- Ti3W2O10 (P21/c): r²SCAN+U max. atomic moment 0.87 Bohr magnetons, magnetization 0.00 T
- ordered AgCoTe₂.₅Se₀.₅ (Pmmn): r2SCAN meta-GGA max. atomic moment 0.61 Bohr magnetons, magnetization 0.04 T, spin polarization ratio at the Fermi energy (absolute value) 45 %, energy gain of the FM state over the most stable alternative spin configuration 9 meV per magnetic atom
- Cu₂La₂O₅ (Cmcm): r²SCAN+U+rVV10 max. atomic moment 0.61 Bohr magnetons, magnetization 0.00 T, energy gain of the FM state over the most stable alternative spin configuration -147 meV per magnetic atom
- GdBi₁₅O₄₀S₈ (P1): r2SCAN meta-GGA (remark: the magnetic order is undecided) max. atomic moment 6.89 Bohr magnetons, magnetization 0.09 T, energy gain of the FM state over the most stable alternative spin configuration 0.0 meV per magnetic atom